r²SCAN gives W substituting for Al at the Σ3 (112)[1-10] symmetric tilt grain boundary in CsCl-type RuAl (substituting for Al 1.4 Å from the boundary plane, one solute atom per 0.87 nm²) (remark: not checked against measurements; the host has moments that may be an artifact) a bulk-to-segregation-site energy difference for the solute, substitutional in bulk RuAl as reference (negative = exothermic segregation) of 0.38 eV.